Relaxed structures from a DFT study of interstitial As in Zn2SnO4 (P4122)

They can include metastable forms and reference structures, such as a clean host or a free molecule. Learned potentials proposed many of the starting structures, and made any amorphous part.

A periodic cell (AsO160Sn40Zn80, charge +1), relaxed in r2SCAN:
281
Lattice="6.133 12.266 -8.6148 6.133 12.266 8.6148 12.266 -6.133 -8.6148" pbc="T T T"
Zn 17.124 6.102 -15.111
O 18.337 7.729 -15.113
O 16.866 9.629 -13.11
O 16.828 3.078 -13.039
O 17.043 5.782 -13.043
Sn 15.343 4.552 -12.948
O 13.941 6.05 -12.871
O 19.989 9.322 -12.852
Zn 18.402 10.96 -12.933
O 14.052 9.211 -12.781
Zn 15.77 8.215 -12.393
As 17.061 6.71 -11.358
O 15.187 4.498 -10.879
O 15.156 10.707 -10.873
O 12.267 10.759 -10.854
Zn 13.661 -0.001 -10.765
Sn 13.691 3.053 -10.759
O 12.328 4.574 -10.831
O 18.605 7.537 -10.772
Sn 19.858 9.187 -10.799
O 18.448 10.65 -10.818
Zn 19.76 12.245 -10.765
O 12.324 1.561 -10.709
O 15.198 1.564 -10.686
Zn 13.582 6.144 -10.727
O 12.241 7.733 -10.696
Sn 13.582 9.268 -10.658
O 18.461 13.822 -10.7
O 21.321 13.825 -10.695
O 14.917 7.726 -10.496
Zn 10.7 4.574 -9.698
Zn 16.885 4.617 -9.701
Zn 10.653 10.719 -9.673
Zn 16.815 10.685 -9.689
O 13.85 0.072 -8.677
O 13.845 2.928 -8.693
O 7.712 9.039 -8.709
O 7.704 12.32 -8.658
O 13.83 12.328 -8.654
O 19.961 12.295 -8.682
O 19.983 15.172 -8.693
Zn 12.28 -4.755 -8.613
O 10.704 0.076 -8.569
Zn 12.277 1.38 -8.612
Sn 15.349 1.447 -8.619
O 10.69 6.18 -8.558
O 13.79 6.171 -8.595
Zn 12.239 7.493 -8.587
Sn 9.197 7.554 -8.623
O 13.77 9.117 -8.598
O 10.7 12.324 -8.55
O 16.828 12.309 -8.566
Zn 12.265 13.647 -8.602
Zn 18.402 13.625 -8.611
Sn 15.338 13.695 -8.603
Sn 21.464 13.667 -8.633
O 10.684 2.937 -8.531
O 16.806 6.218 -8.45
Zn 18.419 7.471 -8.523
Sn 15.256 7.574 -8.492
O 16.799 9.033 -8.522
O 10.678 9.064 -8.533
O 16.828 15.184 -8.523
Zn 13.868 -1.543 -7.56
Zn 7.733 10.679 -7.571
Zn 19.948 10.685 -7.551
Zn 13.815 4.549 -7.497
Zn 7.685 4.566 -7.546
Zn 13.826 10.749 -7.467
Zn 19.971 16.81 -7.537
O 9.349 7.698 -6.556
O 21.602 13.81 -6.566
O 9.389 -4.531 -6.491
Sn 10.867 -2.982 -6.519
O 12.242 -1.502 -6.462
Zn 10.912 0.039 -6.482
O 9.326 1.597 -6.548
O 12.216 1.596 -6.522
O 15.478 1.58 -6.547
Sn 10.824 3.079 -6.46
Zn 10.878 6.128 -6.452
O 6.085 7.651 -6.539
O 12.204 7.688 -6.493
O 15.454 7.742 -6.461
O 18.345 7.706 -6.472
Sn 4.713 9.147 -6.5
Sn 10.847 9.192 -6.466
O 6.111 10.626 -6.462
Zn 17.021 12.259 -6.457
O 9.345 13.835 -6.533
O 12.215 13.831 -6.509
O 15.482 13.837 -6.537
O 18.344 13.815 -6.523
Sn 10.84 15.329 -6.456
Sn 16.981 15.321 -6.454
Zn 17.012 18.37 -6.457
O 9.317 -1.508 -6.416
O 15.467 4.547 -6.354
O 9.324 4.558 -6.369
O 12.196 4.571 -6.385
Zn 17.026 6.134 -6.404
Sn 16.971 9.206 -6.442
O 9.356 10.671 -6.381
O 12.202 10.708 -6.375
O 15.489 10.703 -6.354
O 18.347 10.696 -6.407
Zn 10.895 12.27 -6.449
O 12.212 16.83 -6.403
O 15.488 16.81 -6.374
O 18.362 16.821 -6.392
O 21.637 16.792 -6.386
Zn 19.91 19.86 -5.475
Zn 7.673 1.615 -5.411
Zn 13.832 1.563 -5.393
Zn 7.705 7.628 -5.419
Zn 7.695 13.779 -5.367
Zn 13.834 13.818 -5.384
Zn 19.961 13.78 -5.402
Zn 13.798 7.691 -5.33
O 10.697 0.068 -4.376
O 4.554 3.188 -4.393
O 10.689 3.23 -4.385
O 16.825 3.202 -4.387
O 4.572 6.039 -4.367
O 10.699 6.075 -4.352
O 10.725 9.316 -4.39
O 16.836 9.344 -4.37
Zn 6.286 10.626 -4.383
O 10.728 12.2 -4.351
O 10.694 15.469 -4.389
O 16.835 15.467 -4.387
O 10.701 18.335 -4.365
O 16.854 18.327 -4.359
Zn 6.069 -1.315 -4.3
Sn 9.179 -1.257 -4.35
O 13.837 -0.058 -4.252
O 7.62 -0.017 -4.258
Zn 6.136 4.735 -4.306
Sn 9.199 4.705 -4.297
Sn 15.329 4.689 -4.292
Zn 12.263 4.757 -4.294
O 16.829 6.067 -4.338
Sn 9.258 10.803 -4.312
Sn 15.349 10.836 -4.283
Zn 12.293 10.879 -4.293
Zn 18.408 10.885 -4.298
O 7.734 12.138 -4.258
O 16.85 12.206 -4.349
Sn 9.204 16.961 -4.316
Zn 12.273 17.02 -4.312
Sn 15.343 16.956 -4.305
Zn 18.419 17.011 -4.305
O 13.844 18.332 -4.259
O 7.71 3.206 -4.212
O 13.844 3.196 -4.213
O 7.694 6.06 -4.238
O 13.831 6.065 -4.225
O 7.792 9.256 -4.228
O 13.858 9.342 -4.198
O 19.977 9.328 -4.21
O 13.849 12.207 -4.245
O 19.975 12.191 -4.249
O 19.947 15.422 -4.235
O 13.851 15.466 -4.228
Zn 4.563 1.565 -3.213
Zn 10.713 1.629 -3.198
Zn 4.594 7.623 -3.201
Zn 10.744 7.679 -3.224
Zn 16.844 7.691 -3.218
Zn 10.726 13.826 -3.241
Zn 16.846 13.825 -3.231
Zn 10.704 19.953 -3.24
Zn 16.798 19.95 -3.241
O 2.936 4.542 -2.232
O 9.064 4.54 -2.225
O 15.195 4.546 -2.22
O 6.187 4.551 -2.199
O 12.333 4.558 -2.19
O 6.301 10.606 -2.202
O 9.133 10.624 -2.238
O 12.35 10.691 -2.19
O 15.206 10.689 -2.219
O 18.472 10.702 -2.197
Zn 13.649 12.27 -2.153
Sn 13.702 15.328 -2.16
O 9.061 16.811 -2.244
O 12.326 16.824 -2.217
O 15.196 16.817 -2.241
Zn 13.639 18.389 -2.162
Sn 13.685 21.449 -2.157
Zn 7.509 0.026 -2.122
O 2.922 1.568 -2.057
O 6.183 1.567 -2.088
O 9.053 1.573 -2.062
Sn 7.562 3.061 -2.142
Sn 13.703 3.054 -2.147
Zn 7.523 6.087 -2.122
Zn 13.659 6.119 -2.131
O 6.218 7.648 -2.084
O 12.349 7.692 -2.082
O 18.46 7.696 -2.086
Sn 7.631 9.112 -2.144
Sn 13.723 9.194 -2.131
Sn 19.835 9.196 -2.141
Zn 7.708 12.137 -2.113
O 9.082 13.827 -2.067
O 12.327 13.831 -2.099
O 15.197 13.846 -2.073
O 12.316 19.949 -2.107
O 15.173 19.963 -2.077
O 9.11 7.657 -2.046
O 15.206 7.7 -2.042
Zn 4.575 4.575 -1.068
Zn 10.714 4.561 -1.068
Zn 16.844 4.562 -1.07
Zn 10.752 10.689 -1.054
Zn 16.852 10.731 -1.086
Zn 10.713 16.827 -1.09
O 1.58 2.922 -0.072
O 7.714 2.919 -0.073
O 7.745 9.025 -0.066
O 13.855 9.049 -0.056
O 13.827 12.333 -0.061
O 7.664 15.147 -0.113
O 13.836 15.192 -0.089
O 13.835 18.44 -0.064
Sn 3.068 1.433 0.013
O 7.715 6.171 -0.031
O 13.851 6.187 -0.013
Zn 6.148 7.5 0.011
Sn 9.219 7.534 0.028
Zn 12.273 7.498 -0.004
Sn 15.347 7.56 0.028
O 7.712 12.298 -0.035
Zn 12.263 13.644 -0.007
Sn 9.201 13.691 0.007
Sn 15.332 13.707 -0.004
O 10.697 18.43 0.046
Zn 12.266 19.739 -0.018
O 4.556 2.925 0.091
O 4.575 6.196 0.057
O 10.72 6.17 0.071
O 16.848 6.186 0.07
O 10.706 9.044 0.104
O 4.566 9.084 0.078
O 16.823 9.066 0.065
O 10.7 12.313 0.063
O 10.67 15.188 0.081
O 10.686 21.296 0.059
Zn 7.699 4.555 1.093
Zn 7.694 10.669 1.087
Zn 13.81 10.72 1.067
O 6.076 7.701 2.1
O 9.351 7.698 2.093
O 12.186 7.681 2.096
O 9.324 13.839 2.07
O 12.192 13.821 2.09
Zn 10.879 18.37 2.149
O 3.22 4.555 2.234
Zn 4.762 6.134 2.152
Sn 4.701 9.204 2.151
Sn 10.83 9.196 2.167
O 6.084 10.694 2.22
O 9.34 10.678 2.243
Zn 10.875 12.258 2.15
Sn 10.823 15.323 2.153
O 9.323 16.8 2.234
O 12.205 16.811 2.206
O 12.219 10.685 2.25
Zn 7.689 7.679 3.226
Zn 7.702 13.817 3.265
O 10.704 9.353 4.236
O 10.652 12.231 4.247
Sn 9.18 10.828 4.31
Zn 6.124 10.872 4.318
Sn 9.201 16.945 4.311
O 7.712 9.325 4.39
O 7.682 12.195 4.374
O 6.189 10.69 6.416
O 9.044 10.678 6.378
Zn 7.503 12.258 6.471

A periodic cell (AsO160Sn40Zn80, charge +3), relaxed in r2SCAN:
281
Lattice="6.133 12.266 -8.6148 6.133 12.266 8.6148 12.266 -6.133 -8.6148" pbc="T T T"
Zn 17.022 6.1 -15.206
O 18.331 7.701 -15.145
O 16.77 6.032 -13.186
O 16.78 9.323 -13.054
O 16.853 3.224 -13.036
Sn 15.289 4.615 -13.031
O 13.908 6.12 -12.88
Zn 18.405 10.85 -12.917
O 13.918 9.258 -12.835
Zn 15.912 7.686 -12.519
O 15.177 4.537 -10.921
O 12.298 10.736 -10.851
O 15.181 10.681 -10.865
Zn 13.63 -0.015 -10.771
Sn 13.671 3.04 -10.781
O 12.331 4.569 -10.842
Zn 13.584 6.137 -10.769
Sn 13.635 9.243 -10.756
O 18.47 10.631 -10.81
Zn 19.767 12.272 -10.786
O 12.315 1.55 -10.714
O 15.209 1.603 -10.666
As 17.387 6.399 -10.742
O 12.298 7.709 -10.705
O 15.099 7.745 -10.699
Sn 19.94 9.259 -10.731
O 18.452 13.817 -10.727
O 21.317 13.833 -10.702
O 18.687 7.565 -10.537
Zn 16.58 4.206 -9.652
Zn 10.703 4.572 -9.696
Zn 10.687 10.717 -9.694
Zn 16.829 10.708 -9.71
O 16.928 6.224 -8.945
O 13.797 0.039 -8.672
O 13.889 2.948 -8.71
O 13.901 6.185 -8.677
O 7.721 9.038 -8.71
O 13.844 9.09 -8.687
O 7.7 12.325 -8.676
O 13.834 12.33 -8.682
O 19.966 12.312 -8.688
O 19.965 15.169 -8.713
Zn 12.271 -4.755 -8.633
O 10.708 0.05 -8.555
Zn 12.252 1.378 -8.613
Sn 15.3 1.371 -8.583
O 10.721 6.187 -8.563
Zn 12.271 7.496 -8.614
Sn 9.213 7.557 -8.625
Sn 15.309 7.628 -8.612
O 10.701 12.324 -8.562
O 16.83 12.307 -8.57
Zn 12.268 13.646 -8.622
Zn 18.397 13.634 -8.627
Sn 15.339 13.7 -8.627
Sn 21.467 13.686 -8.638
O 10.71 2.927 -8.535
O 16.873 9.005 -8.533
O 10.7 9.059 -8.542
O 16.829 15.191 -8.542
Zn 18.615 7.605 -8.363
Zn 7.72 10.687 -7.599
Zn 19.918 16.822 -7.591
Zn 13.822 -1.579 -7.539
Zn 7.708 4.573 -7.539
Zn 13.826 4.569 -7.509
Zn 13.817 10.749 -7.525
Zn 19.987 10.754 -7.504
O 15.537 7.635 -6.571
O 15.481 13.834 -6.556
O 21.61 13.821 -6.56
O 9.317 -4.533 -6.545
Sn 10.839 -3.041 -6.517
Zn 10.903 0.011 -6.454
O 9.355 1.579 -6.541
O 12.216 1.573 -6.52
O 15.462 1.572 -6.522
Sn 10.84 3.073 -6.462
Zn 10.89 6.133 -6.46
O 6.089 7.694 -6.524
O 9.349 7.716 -6.549
O 12.23 7.698 -6.535
Sn 4.702 9.17 -6.515
Sn 10.848 9.195 -6.48
O 6.081 10.677 -6.49
Zn 10.898 12.276 -6.473
Zn 17.025 12.268 -6.47
O 9.337 13.839 -6.541
O 12.211 13.831 -6.518
O 18.342 13.823 -6.533
Sn 10.839 15.332 -6.471
Sn 16.971 15.327 -6.472
O 21.576 16.754 -6.458
Zn 16.974 18.378 -6.492
O 9.339 -1.561 -6.396
O 12.22 -1.567 -6.39
O 6.102 4.585 -6.389
O 9.349 4.563 -6.377
O 12.217 4.573 -6.408
O 15.515 4.583 -6.386
O 18.342 7.684 -6.431
Sn 16.967 9.212 -6.444
O 9.334 10.681 -6.399
O 12.203 10.706 -6.402
O 15.469 10.661 -6.388
O 18.349 10.69 -6.412
O 12.212 16.832 -6.415
O 15.473 16.819 -6.392
O 18.341 16.838 -6.405
Zn 17.027 6.154 -6.287
Zn 19.849 19.954 -5.502
Zn 13.809 1.543 -5.368
Zn 7.717 1.577 -5.379
Zn 7.7 7.676 -5.403
Zn 13.826 7.679 -5.384
Zn 7.685 13.826 -5.398
Zn 13.836 13.823 -5.399
Zn 19.955 13.792 -5.417
Zn 6.18 10.874 -4.488
O 4.57 3.221 -4.365
O 10.694 3.211 -4.393
O 16.824 3.205 -4.363
O 4.574 6.084 -4.36
O 10.703 6.079 -4.37
O 10.673 9.331 -4.407
O 16.813 9.325 -4.392
Sn 9.215 10.822 -4.357
O 10.69 12.21 -4.358
O 16.837 12.198 -4.378
O 10.7 15.478 -4.401
O 16.832 15.469 -4.403
O 10.712 18.337 -4.369
O 16.842 18.341 -4.378
Zn 6.115 -1.357 -4.321
Sn 9.192 -1.41 -4.328
O 7.686 -0.065 -4.265
O 10.72 -0.079 -4.349
Sn 9.202 4.705 -4.309
Sn 15.323 4.686 -4.287
Zn 6.142 4.77 -4.293
Zn 12.261 4.757 -4.306
O 13.837 6.069 -4.265
O 16.831 6.057 -4.284
Sn 15.332 10.833 -4.311
Zn 12.272 10.897 -4.317
Zn 18.403 10.891 -4.303
O 13.836 12.206 -4.264
Sn 9.215 16.97 -4.319
Zn 12.285 17.014 -4.314
Sn 15.34 16.958 -4.318
Zn 18.387 17.032 -4.324
O 13.846 18.333 -4.259
O 13.825 -0.086 -4.248
O 7.712 3.219 -4.223
O 13.843 3.199 -4.231
O 7.708 6.098 -4.239
O 13.847 9.33 -4.244
O 7.659 9.383 -4.204
O 19.984 9.35 -4.219
O 7.696 12.2 -4.205
O 19.969 12.21 -4.25
O 7.729 15.438 -4.176
O 19.947 15.446 -4.244
O 13.858 15.463 -4.23
Zn 4.559 7.688 -3.257
Zn 10.8 13.849 -3.264
Zn 16.836 13.821 -3.25
Zn 4.58 1.564 -3.221
Zn 10.708 1.564 -3.244
Zn 10.713 7.687 -3.244
Zn 16.843 7.704 -3.19
Zn 10.708 19.932 -3.214
Zn 16.823 19.955 -3.246
Zn 7.52 0.028 -2.166
Sn 7.569 3.081 -2.153
Sn 13.688 3.056 -2.159
O 15.175 4.548 -2.228
O 2.922 4.568 -2.227
O 6.199 4.593 -2.2
O 9.059 4.568 -2.241
O 12.321 4.563 -2.214
Zn 7.511 6.15 -2.162
Zn 13.635 6.127 -2.158
Sn 7.587 9.206 -2.154
Sn 13.699 9.197 -2.171
O 9.091 10.66 -2.248
O 12.332 10.702 -2.23
O 15.191 10.685 -2.248
O 18.452 10.692 -2.217
Zn 13.668 12.267 -2.154
Sn 13.729 15.328 -2.158
O 12.352 16.823 -2.218
O 15.215 16.818 -2.248
O 9.113 16.857 -2.235
Zn 13.665 18.39 -2.16
Sn 13.698 21.449 -2.16
O 2.928 1.58 -2.073
O 6.198 1.58 -2.103
O 9.062 1.582 -2.082
O 9.05 7.727 -2.083
O 12.319 7.701 -2.115
O 15.179 7.708 -2.08
O 18.469 7.699 -2.1
O 6.161 7.793 -2.098
Sn 19.837 9.202 -2.149
O 6.066 10.924 -2.132
Zn 7.978 12.29 -2.116
O 12.357 13.83 -2.09
O 15.215 13.837 -2.07
O 12.333 19.946 -2.108
O 15.198 19.968 -2.08
O 9.169 13.911 -2.034
Zn 4.576 4.558 -1.082
Zn 10.7 4.573 -1.091
Zn 16.833 4.565 -1.099
Zn 16.834 10.72 -1.094
Zn 10.767 16.854 -1.071
Zn 10.78 10.706 -1.047
O 1.576 2.922 -0.082
O 7.716 2.929 -0.088
O 7.69 6.204 -0.07
O 13.814 6.199 -0.058
O 7.694 9.106 -0.109
O 13.825 9.064 -0.096
O 13.849 12.322 -0.058
O 7.773 15.213 -0.055
O 13.869 15.193 -0.083
O 13.851 18.447 -0.061
Sn 3.068 1.43 -0.002
O 10.677 6.196 0.032
O 16.815 6.203 0.014
Zn 6.128 7.466 0.013
Zn 12.241 7.507 -0.036
Sn 9.188 7.576 -0.01
Sn 15.309 7.575 -0.016
O 7.8 12.344 -0.017
Zn 12.32 13.663 0.023
Sn 15.351 13.694 0.001
Zn 12.281 19.755 -0.016
O 10.693 21.307 0.046
O 4.555 2.921 0.08
O 4.558 6.167 0.062
O 4.573 8.953 0.147
O 10.668 9.071 0.073
O 16.809 9.059 0.054
O 10.754 12.327 0.067
Sn 9.302 13.733 0.055
O 10.744 15.221 0.116
O 10.71 18.456 0.056
Zn 7.688 4.568 1.065
Zn 7.699 10.713 1.109
Zn 13.823 10.708 1.064
O 12.144 7.684 2.049
O 6.082 7.698 2.108
O 9.313 7.725 2.052
Sn 10.807 9.208 2.144
O 12.228 13.836 2.117
O 9.37 13.865 2.106
Zn 10.896 18.396 2.149
O 3.2 4.547 2.235
Zn 4.766 6.124 2.162
Sn 4.705 9.179 2.207
O 6.04 10.731 2.181
O 9.34 10.701 2.244
O 12.214 10.679 2.217
Zn 10.921 12.271 2.177
Sn 10.875 15.35 2.192
O 9.359 16.825 2.253
Zn 7.696 7.68 3.238
Zn 7.754 13.829 3.299
O 10.699 9.341 4.217
Sn 9.202 10.831 4.316
Zn 6.143 10.873 4.341
O 10.69 12.217 4.255
Sn 9.209 16.975 4.322
O 7.706 9.341 4.382
O 7.695 12.195 4.366
O 6.2 10.689 6.419
O 9.056 10.678 6.378
Zn 7.512 12.261 6.466

A periodic cell (AsO160Sn40Zn80, charge +5), relaxed in r2SCAN:
281
Lattice="6.133 12.266 -8.6148 6.133 12.266 8.6148 12.266 -6.133 -8.6148" pbc="T T T"
O 18.37 7.715 -15.168
Zn 17.029 6.136 -15.086
O 16.824 3.224 -13.016
O 16.837 6.088 -12.994
O 16.822 9.341 -13.007
Sn 15.335 4.715 -12.929
Zn 18.4 10.897 -12.923
O 13.821 6.093 -12.847
O 19.985 9.338 -12.846
O 13.854 9.357 -12.83
Zn 16.86 7.685 -11.859
O 15.194 4.566 -10.861
Zn 13.64 0.042 -10.778
Sn 13.703 3.083 -10.771
O 12.322 4.591 -10.84
Zn 13.639 6.129 -10.768
Sn 13.775 9.191 -10.772
Sn 19.832 9.194 -10.769
O 12.318 10.696 -10.795
O 15.185 10.732 -10.833
O 18.464 10.699 -10.834
Zn 19.78 12.27 -10.773
O 12.322 1.591 -10.719
O 15.194 1.582 -10.689
O 15.191 7.695 -10.683
O 18.454 7.7 -10.714
O 12.227 7.841 -10.72
O 18.446 13.835 -10.695
O 21.332 13.832 -10.692
Zn 10.797 9.409 -10.281
Zn 10.71 4.544 -9.703
Zn 16.836 4.579 -9.702
Zn 16.887 10.671 -9.69
O 13.839 0.082 -8.685
O 13.847 2.945 -8.702
O 13.829 6.192 -8.686
O 7.745 9.032 -8.694
O 13.849 9.073 -8.708
O 7.765 12.321 -8.686
O 19.961 12.316 -8.679
O 10.911 12.567 -8.65
O 19.971 15.182 -8.702
Zn 12.245 -4.75 -8.623
O 10.708 0.058 -8.567
Zn 12.264 1.395 -8.621
Sn 15.336 1.46 -8.617
O 16.837 6.183 -8.55
Zn 18.401 7.5 -8.616
Sn 15.344 7.551 -8.6
O 16.787 12.297 -8.574
O 13.615 12.507 -8.608
Zn 18.418 13.625 -8.621
Sn 15.373 13.702 -8.615
Sn 21.465 13.694 -8.621
As 12.288 13.791 -8.59
O 16.753 15.222 -8.552
O 10.686 2.92 -8.535
O 10.697 6.131 -8.531
Zn 12.28 7.426 -8.515
Sn 9.178 7.476 -8.538
O 10.707 8.915 -8.45
O 16.819 9.052 -8.533
Zn 19.948 10.702 -7.553
Zn 19.98 16.838 -7.562
Zn 13.797 -1.476 -7.518
Zn 7.696 4.545 -7.548
Zn 13.837 4.564 -7.521
Zn 13.783 10.607 -7.455
Zn 7.689 10.677 -7.539
O 12.247 13.836 -6.747
O 9.357 -4.551 -6.551
O 9.405 13.84 -6.553
O 15.449 13.849 -6.582
O 18.323 13.824 -6.553
O 21.604 13.846 -6.553
Sn 10.839 -3.061 -6.472
Zn 10.898 0.011 -6.474
O 9.343 1.571 -6.549
O 12.212 1.568 -6.516
O 15.483 1.582 -6.544
Sn 10.838 3.066 -6.467
O 6.079 7.707 -6.526
O 9.327 7.688 -6.491
O 12.217 7.696 -6.46
O 15.467 7.716 -6.538
O 18.341 7.696 -6.511
Sn 4.699 9.207 -6.47
Sn 16.966 9.196 -6.462
Zn 17.031 12.255 -6.456
Sn 16.975 15.337 -6.481
Zn 17.044 18.386 -6.505
O 9.336 -1.572 -6.384
O 12.204 -1.556 -6.396
O 9.33 4.545 -6.373
O 12.217 4.561 -6.394
O 15.491 4.565 -6.369
Zn 10.904 6.113 -6.421
Zn 17.03 6.129 -6.45
Sn 10.822 9.175 -6.417
O 6.08 10.706 -6.425
O 9.357 10.709 -6.397
O 12.157 10.726 -6.419
O 15.452 10.696 -6.399
O 18.337 10.697 -6.407
Zn 10.827 12.234 -6.397
Sn 10.817 15.378 -6.406
O 12.198 16.831 -6.385
O 15.451 16.796 -6.399
O 18.349 16.821 -6.439
O 21.608 16.833 -6.385
Zn 7.7 1.554 -5.434
Zn 13.829 1.569 -5.389
Zn 7.664 7.699 -5.363
Zn 7.655 13.831 -5.355
Zn 19.954 13.85 -5.411
Zn 19.981 19.944 -5.401
Zn 13.842 7.679 -5.341
Zn 13.931 13.814 -5.332
Zn 6.2 -1.404 -4.395
O 10.695 -0.046 -4.352
O 10.674 3.199 -4.388
O 16.851 3.209 -4.383
O 4.592 3.308 -4.438
Zn 6.141 4.818 -4.355
O 4.566 6.106 -4.372
O 10.68 9.352 -4.368
O 16.827 9.353 -4.396
O 10.694 12.226 -4.371
O 16.807 12.219 -4.385
O 10.695 15.447 -4.385
O 16.805 15.441 -4.421
O 10.699 18.332 -4.362
O 16.848 18.258 -4.445
Sn 9.223 -1.429 -4.331
O 13.83 -0.054 -4.26
Sn 9.211 4.702 -4.314
Zn 12.288 4.746 -4.303
Sn 15.35 4.697 -4.297
O 10.71 6.063 -4.337
O 16.861 6.072 -4.342
Sn 9.185 10.835 -4.3
Sn 15.322 10.831 -4.314
Zn 6.126 10.891 -4.314
Zn 12.248 10.881 -4.277
Zn 18.377 10.908 -4.312
O 7.697 12.213 -4.266
O 13.807 12.203 -4.286
O 19.934 12.229 -4.265
Sn 15.322 16.923 -4.325
Sn 9.189 16.974 -4.293
Zn 12.262 17.044 -4.272
Zn 18.429 16.97 -4.339
O 7.696 -0.045 -4.231
O 7.695 3.176 -4.228
O 13.856 3.203 -4.22
O 7.708 6.067 -4.238
O 13.852 6.065 -4.238
O 7.704 9.346 -4.227
O 13.835 9.351 -4.23
O 13.816 15.454 -4.248
O 19.971 15.483 -4.235
O 13.86 18.34 -4.245
Zn 4.307 1.757 -3.469
Zn 16.854 19.829 -3.428
Zn 10.748 1.571 -3.252
Zn 4.573 7.728 -3.238
Zn 10.714 7.685 -3.215
Zn 16.838 7.704 -3.241
Zn 10.698 13.812 -3.187
Zn 16.846 13.817 -3.227
Zn 10.712 19.963 -3.233
O 2.96 4.543 -2.263
O 15.184 16.821 -2.257
Zn 7.645 -0.008 -2.206
Sn 7.585 3.1 -2.205
Sn 13.713 3.062 -2.155
O 6.201 4.548 -2.222
O 9.062 4.533 -2.219
O 15.214 4.547 -2.231
O 12.343 4.565 -2.212
Zn 13.665 6.134 -2.155
Zn 7.523 6.161 -2.165
Sn 7.56 9.207 -2.156
Sn 13.703 9.2 -2.154
Sn 19.826 9.248 -2.161
O 6.188 10.704 -2.213
O 9.053 10.696 -2.24
O 12.328 10.702 -2.21
O 15.188 10.703 -2.247
O 18.462 10.73 -2.223
Zn 7.501 12.263 -2.152
Zn 13.648 12.258 -2.151
Sn 13.696 15.317 -2.156
O 9.059 16.814 -2.24
O 12.317 16.812 -2.219
Zn 13.629 18.362 -2.156
O 15.367 22.901 -2.231
O 6.19 7.697 -2.098
O 9.055 7.711 -2.071
O 12.334 7.698 -2.1
O 15.208 7.725 -2.076
O 18.48 7.737 -2.085
O 9.047 13.835 -2.074
O 12.33 13.818 -2.111
O 15.19 13.84 -2.083
O 12.363 19.944 -2.115
Sn 13.717 21.444 -2.131
O 2.989 1.551 -2.024
O 9.004 1.577 -2.041
O 15.351 20.089 -2.033
Zn 4.642 -0.305 -1.935
O 6.147 1.543 -1.846
Zn 4.589 4.711 -1.158
Zn 10.749 4.611 -1.094
Zn 16.841 4.566 -1.072
Zn 10.703 10.706 -1.104
Zn 16.831 10.719 -1.088
Zn 10.698 16.848 -1.089
O 7.502 2.835 -0.054
O 1.647 3.002 -0.092
O 7.699 6.194 -0.064
O 13.845 6.195 -0.061
O 7.713 9.063 -0.081
O 13.85 9.061 -0.084
O 13.829 12.328 -0.052
O 7.706 15.186 -0.08
O 13.836 15.177 -0.088
O 13.81 18.424 -0.089
Sn 3.009 1.5 0.047
O 16.852 6.196 0.037
Zn 6.131 7.541 0
Zn 12.283 7.506 -0.014
Sn 9.203 7.582 -0.008
Sn 15.343 7.57 -0.009
O 7.7 12.322 -0.046
O 10.698 12.334 0.007
Zn 12.272 13.642 -0.023
Sn 9.189 13.7 -0.007
Sn 15.339 13.691 -0.01
O 10.7 18.456 0.042
Zn 12.251 19.776 -0.007
O 4.769 2.858 0.069
O 4.567 6.195 0.071
O 10.7 6.204 0.053
O 4.571 9.067 0.087
O 10.692 9.073 0.075
O 16.841 9.066 0.074
O 10.686 15.185 0.058
O 10.699 21.318 0.072
Zn 13.847 10.707 1.046
Zn 7.68 10.707 1.06
Zn 7.675 4.698 1.156
Zn 10.898 12.253 2.031
O 6.084 7.697 2.103
O 9.345 7.732 2.072
O 12.219 7.706 2.105
Sn 10.851 9.198 2.123
O 9.375 13.819 2.094
O 12.175 13.814 2.127
Sn 10.84 15.358 2.1
Zn 10.895 18.42 2.131
O 3.201 4.541 2.226
Zn 4.737 6.171 2.174
Sn 4.713 9.21 2.157
O 6.106 10.698 2.235
O 9.388 10.744 2.24
O 12.206 10.726 2.204
O 9.334 16.825 2.214
O 12.214 16.846 2.187
Zn 7.695 7.681 3.221
Zn 7.683 13.822 3.206
O 10.716 9.351 4.218
Sn 9.184 10.811 4.27
Zn 6.136 10.879 4.317
Sn 9.179 17.03 4.266
O 7.744 9.328 4.421
O 7.742 12.218 4.408
O 7.777 15.448 4.401
O 10.723 12.184 4.603
O 6.248 10.697 6.433
Zn 7.441 12.294 6.459
